Simulation summary

When a Zn atom (bonded to 5 O; 3.98 Å from the defect) at interstitial H (charge -1; as H on metal; nearest metals Ga at 1.8 Å, Zn at 1.8 Å, Zn at 2.0 Å, Ga at 2.7 Å and In at 3.5 Å) in amorphous InGaZnO4 generated with a cooling rate of 270 K/ps is calculated with r2SCAN meta-GGA (remark: such values missed their lab check; a learned potential made the glass; usually not the lowest form at this charge; the sign means little, as η is near 1), the quadrupole coupling C_Q of ⁶⁷Zn is 17.2 MHz and the field-gradient asymmetry η is 0.95.